Computed values

When the reaction I* + H* → HI(g) (recombinative desorption) at the two atoms of one dimer (Ge-I and Ge-H) on Si(001)-(2×1):H surface, apart from the reacting sites (A = 2.36 nm² per surface cell) is calculated with r2SCAN+rVV10, the I-H distance at the transition state (a bond that the reaction forms) is 1.69 Å, the Ge-H distance at the transition state (a bond that the reaction breaks) is 3.70 Å, the Ge-I distance at the transition state (a bond that the reaction breaks) is 3.76 Å and the lower bound on the transition state's imaginary frequency is 169 cm-1.
We ran r2SCAN+rVV10 on the etch step (*Si)3SiH + I(g) → (*Si)3Si• + HI(g) (I• taking H) on Si(111):H (1 H per top Si) (simulation cell of 1.15 nm²) (remark: the saddle may be that of another motion) and found that its I-H distance at the transition state (a bond that the reaction forms) is 1.62 Å, its Si-H distance at the transition state (a bond that the reaction breaks) is 3.05 Å and its lower bound on the transition state's imaginary frequency is 203 cm-1.